SiGe [Imm2] by HSE06 => calculated Eg 1.03 eV [experiment: Si0.5Ge0.5 (alloy, amorphous): optical gap 1.43 eV (film, hydrogenated a-Si,Ge:H, about 50 at.% Ge, magnetron sputtered, Tauc plot)]